DFT results

1. MnIrPt6 (I4/mmm), +2.4% biaxial strain in the (001) plane: DFT-r2SCAN cell volume per atom 15 Å3/atom
2. lead scandium tantalum oxide (Pmm2): DFT-r2SCAN calculated VBM–CBM gap 3.0 eV
3. Sn3Ag8 (C2/m): DFT-PBEsol formation energy from the elements 0.0 eV per atom
4. Pb3Si13 (R3m), 6 GPa: DFT-r2SCAN DOS within ~0.4 eV of EF 0.135 states/eV per atom
5. Rh2FeTe4 (P-1): DFT-r2SCAN net magnetization 0.0 μB per atom
6. CuFe3 (Pmm2): DFT-PBEsol cell volume per atom 11 Å3/atom
7. Ti3Co4 (I4/mmm): EAM (force field) (remark: without LO-TO splitting) highest Γ-point phonon frequency 288 cm-1
8. Pt2Fe5Pd (Imm2): DFT-PBEsol cell volume per atom 13 Å3/atom
9. V4ZnAlC2 (P-6m2), +1% uniaxial strain along [1-100]: DFT-HSE06 cell volume per atom 12 Å3/atom
10. Ga2In2SSe5 (P-3m1): LAK (remark: doubtful: it includes the strain energy of another functional's geometry) formation energy from the elements -0.5 eV per atom
11. NiCuRb2Cl6 (P-3m1): DFT-PBEsol (remark: doubtful) cell volume per atom 24 Å3/atom
12. GaAl3In6P10 (Pm), -3% (100) biaxial strain: DFT-r2SCAN calculated minimum direct band gap 1.403 eV